hexagonal Ga3 Hf3 Nb2 in P63/mcm
functional: r2SCAN
shear modulus: 92 GPa
Young's modulus E: 228 GPa

orthorhombic Al8 O14 Sn1 in Pmc21
functional: r2SCAN
B0: 141 GPa

Sb4As2Se3 in P-3m1
functional: HSE06+D3
mean atomic volume: 24.3 Å^3/atom

rhombohedral Cr1 Fe1 O3 in R-3
functional: r²SCAN+U
shear modulus: 103 GPa
Young's modulus E: 267 GPa

GdRhTe in F-43m, (110) surface
functional: r2SCAN
surface energy per unit area: 0.94 J/m2

ScTiP in P4/nmm
functional: r2SCAN
remark: the magnetic order is undecided
highest magnetic moment on any atom: 0.15 Bohr magnetons
magnetization: 0.10 T
absolute spin polarisation at the Fermi level: 12 %
energy gain of the FM state over the most stable alternative spin configuration: 4 meV per magnetic atom

orthorhombic Pt3 Sb4 Sn2 in Pbca
functional: r2SCAN
density: 10.45 g cm⁻³
ΔE vs. competing phases: 48 meV atom⁻¹
E_coh: 4.21 eV/atom
DOS at EF: 0.50 per eV per atom

cubic Be4 Mn1 Ru1 in F-43m
functional: r2SCAN
mean atomic volume: 9.3 Å^3/atom

rhombohedral Nd1 Rb1 S2 in R-3m
functional: r2SCAN
elongation of the Wulff shape: 1
flatness of the equilibrium crystal habit: 1.01
percentage area of the main crystallographic form in the equilibrium habit: 86.4 %
mean surface energy of the equilibrium morphology: 0.40 J/m2
sphericity of the equilibrium crystal shape: 0.84

wurtzite gallium mononitride in P63mc, silver interstitial
functional: the study of a defect in DD-RSH-CAM (with r²SCAN's lattice and size correction)
DD-RSH-CAM depth of the defect's deepest level from the nearer band edge: 0.77 eV

monoclinic Cu1 Te1 Tl1 in P21/m
functional: r²SCAN+rVV10
total magnetic moment per atom: 0.00 μ_B/atom

tetragonal zirconium orthogermanate (ZrGeO4) in I41/a
functional: G0W0 from r²SCAN, before the exciton
calculated G0W0 band gap without excitonic effects: 6.30 eV

hexagonal Be1 K6 O4 in P63mc
functional: r²SCAN+rVV10
total magnetic moment per atom: 0.00 μ_B/atom

Ti2Ta2In in I4/mmm, face: (1 0 5)
functional: a learned potential, on slabs that it relaxed and DFT didn't
mean surface energy γ of the equilibrium morphology (slabs relaxed by ML force field, not by DFT): 2.25 J/m2
Wulff area fraction of the main facet family from slabs relaxed with a machine-learning potential but not with DFT: 22 %
Wulff shape flatness (MLIP-relaxed slabs, no DFT relaxation): 1.188
elongation of the Wulff construction from slabs optimized with a machine learning interatomic potential but not with DFT: 1
ECS sphericity from MLFF-relaxed slabs without DFT relaxation: 0.95
A({105})/A_total in the Wulff construction (slabs relaxed by MLIP only, not DFT): 8 %

hexagonal La2 P3 Pd6 (10-10) in P-62m
functional: r2SCAN
H adsorption energy (r2SCAN): -0.28 eV
S adsorption energy (r2SCAN): -2.002 eV
r2SCAN-calculated ΔΔE_ads(H − S): 1.72 eV

triclinic Pd13 Sn2 in P-1
functional: r2SCAN
density: 11.58 g cm⁻³
ΔE vs. competing phases: -5 meV atom⁻¹
E_coh: 4.27 eV/atom
DOS at EF: 0.76 per eV per atom

triclinic F48 Ga8 Ta7 V1 in P1
functional: r2SCAN
highest magnetic moment on any atom: 0.77 Bohr magnetons
magnetization: 0.02 T

tetragonal Ge1 Hf3 (310) in P42/n
functional: r²SCAN+rVV10
work function Φ: 3.65 eV

orthorhombic Cd1 Ho4 S2 in Cmcm
functional: r2SCAN
remark: 4f moments left out
total magnetic moment per atom: 0.00 μ_B/atom

tetragonal Li1 Pb3 in I4/mmm
functional: RPBE
remark: +0.22 eV on another face
H adsorption energy (RPBE): 0.55 eV

enargite-type copper selenophosphate
functional: the study of doping limits (r²SCAN, against HSE06's band edges)
n-type doping limit below the conduction band minimum: 0.59 eV
Fermi-level limit for hole doping, measured upward from the top of the valence band: -1.06 eV

schafarzikite-type zinc antimonite (110)
functional: r2SCAN
ionization potential (IP): 6.35 eV

orthorhombic Cu1 Ga2 Ti3 in Cmmm
functional: r2SCAN
highest magnetic moment on any atom: 0.80 Bohr magnetons
magnetization: 0.00 T
absolute spin polarisation at the Fermi level: 0.00 %
energy gain of the FM state over the most stable alternative spin configuration: -6 meV per magnetic atom

A15 wolfram
functional: PBEsol
total magnetic moment per atom: 0.00 μ_B/atom

orthorhombic Ba1 Ca1 Ge1 in Pnma
functional: HSE06
calculated lowest direct bandgap: 0.67 eV
bandgap calculated with spin–orbit coupling (SOC): 0.66 eV

HgIn2Se4 in I-4, (100) surface
functional: r²SCAN+rVV10
remark: about 0.3 eV less on a face of like energy
electron affinity χ from a semilocal functional: 5.38 eV
IE (semilocal DFT): 6.38 eV

cubic Mg1 S4 Zn3 in P-43m
functional: r²SCAN+rVV10
mean atomic volume: 20.1 Å^3/atom

monoclinic As1 Be2 P3 Sn2 in C2, cobalt interstitial
functional: the study of a defect (r²SCAN, against HSE06's band edges)
defect formation energy for a midgap Fermi level, minimized over the allowed atomic chemical potentials: 2.55 eV
ΔEf of the interstitial (EF at mid-gap, μ of the pure element): 1.97 eV

Cu2InAlSeS3 in P1, Co on In's site
functional: the study of a defect (r²SCAN, against HSE06's band edges)
defect formation energy for a midgap Fermi level, minimized over the allowed atomic chemical potentials: 0.17 eV
formation energy of the defect on its preferred site (Fermi level at midgap, most favourable chemical potentials): 0.17 eV

tetragonal Hf2 Si4 Ti3 (111) in P41212
functional: r2SCAN
surface energy per unit area: 2.32 J/m2

orthorhombic Hf1 Si1 Ta1 (011) in Fmmm
functional: r2SCAN
surface energy per unit area: 2.49 J/m2

triclinic Ag1 Ir2 O24 Sr7 Ti6 in P1
functional: HSE06
density: 6.23 g cm⁻³
ΔE vs. competing phases: 31 meV atom⁻¹